MgNi7C32O32 (R3), no spin by r2SCAN+rVV10 → E_form -0.6 eV per atom
triclinic BiNiO3 (P-1) by r2SCAN+U → E_form -1.2 eV per atom